1. Hf3Ru2Ir [P4/mmm, tetragonal], neutral antisite Ru on the Ir sublattice, 24-atom cell, from the pure elements: MACE-MPA-0 (machine-learned potential) formation energy 0.16 eV
2. In2S2Se, neutral S vacancy in a sheet, 35-atom cell, from the pure elements: BEEF-vdW (remark: doubtful: it includes the strain energy of another functional's geometry) formation energy 1.59 eV
3. HfTa2Pt2S10 [P-1, triclinic], neutral native Hf interstitial, 30-atom cell, from the pure elements: HSE06+D3(BJ) (remark: doubtful: it includes the strain energy of another functional's geometry) formation energy -3.48 eV
4. ordered In0.25Ga0.75Sb [R3m, rhombohedral], neutral vacant Sb site (site 8 of 8), 48-atom cell, from the pure elements: SOGGA (remark: doubtful: it includes the strain energy of another functional's geometry) formation energy 2.73 eV
5. Sc5Ga2Si [Fmmm], neutral Sc-on-Ga antisite, 32-atom cell, from the pure elements: DFT (r2SCAN) formation energy 3.19 eV
6. Zr3GeSi [C2/m], neutral Zr vacancy (next to 2 Ge and 4 Si), 30-atom cell, from the pure elements: DFT (r2SCAN) formation energy 4.06 eV
7. Ti2RuAl3 [P63/mmc, hexagonal], neutral H interstitial defect, 36-atom cell, from the pure elements: PET-OMAD-S (machine-learned potential) formation energy -0.26 eV
8. Sr2AuBiO6 [C2/m, monoclinic], neutral native Bi interstitial, 50-atom cell, from the pure elements: AM05 (remark: doubtful: it includes the strain energy of another functional's geometry) formation energy 1.67 eV
9. Zr3Ti2Ir3 [P63/mcm, hexagonal], neutral vacant Ir site, 32-atom cell, from the pure elements: DFT (PBEsol) formation energy 3.65 eV
10. AcHgO6I [P312, trigonal], neutral native I interstitial, 27-atom cell, from the pure elements: hybrid DFT (HSE06) (remark: doubtful: it includes the strain energy of another functional's geometry) formation energy 3.87 eV
11. Cd3SnSe4 [P4/mmm, tetragonal], neutral antisite Sn on the Cd sublattice (site 2 of 2), 32-atom cell, from the pure elements: MACE-MPA-0 (machine-learned potential) formation energy 0.07 eV
12. Pt13Ag3 [Amm2, orthorhombic], neutral vacant Pt site (site 6 of 7), 32-atom cell, Pt-rich: DFT (PBEsol) formation energy 1.18 eV